Computed values

Li<sub>2</sub>SnTeO<sub>6</sub> (Pnn2) by r2SCAN -> electronic permittivity by r2SCAN 3.52
Cs<sub>2</sub>CaCl<sub>4</sub> (I4/mmm) by r2SCAN -> electronic permittivity by r2SCAN 2.51
c-BAs by r2SCAN -> electronic permittivity by r2SCAN 9.32
Tl<sub>3</sub>AsO<sub>4</sub> (Imm2) by r2SCAN -> electronic permittivity by r2SCAN 5.04
TlRa<sub>2</sub>TaO<sub>6</sub> (Fm-3m) by r2SCAN -> electronic permittivity by r2SCAN 5.02
Ra<sub>2</sub>SrBr<sub>6</sub> (Immm) by r2SCAN -> electronic permittivity by r2SCAN 3.07
KBi<sub>3</sub>O<sub>4</sub>I<sub>2</sub> (Cm) by r2SCAN -> electronic permittivity by r2SCAN 5.46
BaHgO<sub>2</sub> (R-3m) by r2SCAN -> electronic permittivity by r2SCAN 3.43
KSmTe<sub>2</sub> (R-3m) by r2SCAN -> electronic permittivity by r2SCAN 6.07
RhBO3 (R-3c) by r2SCAN -> electronic permittivity by r2SCAN 6.91
SbPI<sub>6</sub> (R3) by r2SCAN -> electronic permittivity by r2SCAN 6.02
BaSbO<sub>2</sub>Cl (Cmcm) by r2SCAN -> electronic permittivity by r2SCAN 3.83